Calculated properties

formula; system; theory; remark; result
amorphous SiO2 with 4.1×10¹⁴ OH/cm²; reaction O-H* + GeCl4 → O-GeCl3* + HCl, supercell area 1.45 nm², p_gas = 10 Pa; transition-state theory on rev-vdW-DF2//r2SCAN+rVV10; "this method missed its lab check on sticking probabilities; a higher saddle may lie on the way; one patch of a glass that a learned potential made; the adsorbed and transition states count from slightly different forms of the surface; the slab has a lower form"; "log10 of the net rate per site in s⁻¹, ignoring competing reactions (150 °C) -5.8; log10 of the net rate per site in s⁻¹, ignoring competing reactions (250 °C) -4.8; log10 of the net rate per site in s⁻¹, ignoring competing reactions (350 °C) -4.1; log10 of the net rate per site in s⁻¹, ignoring competing reactions (450 °C) -3.6"
bare Ru(0001); "reaction Ru(dmbd)(CO)3 → Ru(dmbd)(CO)2* + CO* (Ru(dmbd)(CO)3 = tricarbonyl(2,3-dimethylbutadiene)ruthenium) at a full inhibitor layer of pyridine (bound by pyridine → pyridine*; 2.5 per nm²), 1.57 nm² cell, gas at 10 Pa"; transition-state theory on rev-vdW-DF2//r2SCAN+rVV10; "not checked against measurements; from a constrained structure, not a true saddle; other bonds change too; the inhibitors move aside, over an unknown barrier; the rate leaves out the wait in a deeper state, so may be far too fast; the top may be a constrained point on the way into the layer; with estimated vibrations"; "log10 of the net rate per site in s⁻¹, ignoring competing reactions (150 °C) -18.2; log10 of the net rate per site in s⁻¹, ignoring competing reactions (250 °C) -15.2; log10 of the net rate per site in s⁻¹, ignoring competing reactions (350 °C) -13.1"
amorphous HfO2 with 6.7 OH per nm²; "reaction Hf(NMe2)4 → HfC8H24N4(H)* (in which the surface's O-H bond parts, with what it took from the surface in brackets; Hf(NMe2)4 = tetrakis(dimethylamido)hafnium) at a full inhibitor layer of 3-hexyne (bound by hexyne + H* → C6H11*; 2.5 per nm²), less one molecule per cell,, 1.19 nm² cell, gas at 10 Pa"; transition-state theory on rev-vdW-DF2//r2SCAN+rVV10; "not checked against measurements; an unconfirmed saddle; one patch of a glass that a learned potential made; the product can fall back, so it assumes a further step that takes 1 s; with estimated vibrations"; "log10 of the net rate per site in s⁻¹, ignoring competing reactions (150 °C) -7.8; log10 of the net rate per site in s⁻¹, ignoring competing reactions (250 °C) -10.3; log10 of the net rate per site in s⁻¹, ignoring competing reactions (350 °C) -12.0"
a-Si3N4 with 4.3 NH2/nm² and 4.3 NH/nm²; "reaction [C4H10O3Si]H* + HfCp(NMe2)3 → [C4H10O3Si]Hf(C5H5)(NMe2)2* + HNMe2 (HfCp(NMe2)3 = (cyclopentadienyl)tris(dimethylamido)hafnium) at a full inhibitor layer of butyltrihydroxysilane (bound by Si(nBu)(OH)3 + NH2* → SiC4H11O3* + NH3; 3.4 per nm²), less one molecule per cell,, supercell area 1.16 nm², p_gas = 10 Pa"; transition-state theory on ωB97M-V//r2SCAN+rVV10; "not checked against measurements; its edge-sharing tetrahedra may be unusually reactive; one patch of a glass that a learned potential made; the reference layer relaxed to a lower form; the slab has a lower form; with estimated vibrations"; "log10 of the net rate per site in s⁻¹, ignoring competing reactions (150 °C) 4.1; log10 of the net rate per site in s⁻¹, ignoring competing reactions (250 °C) 4.1; log10 of the net rate per site in s⁻¹, ignoring competing reactions (350 °C) 4.0"
bare W(110) slab; "reaction Ru(EtCp)2 → C14H17Ru* + H* (by C-H scission; Ru(EtCp)2 = bis(ethylcyclopentadienyl)ruthenium) at a full inhibitor layer of butylphosphonic acid (bound by BuPO3H2 → PC4H10O3* + ½ H2; 5.4 per nm²), supercell area 1.48 nm², p_gas = 10 Pa"; transition-state theory on optB88-vdW//r2SCAN+rVV10; "not checked against measurements; a structure isn't fully relaxed; from a constrained structure, not a true saddle; the final products' energy is unknown; the inhibitors move aside, over an unknown barrier; with estimated vibrations"; "log10 of the net rate per site in s⁻¹, ignoring competing reactions (150 °C) -67.8; log10 of the net rate per site in s⁻¹, ignoring competing reactions (250 °C) -55.2; log10 of the net rate per site in s⁻¹, ignoring competing reactions (350 °C) -46.6"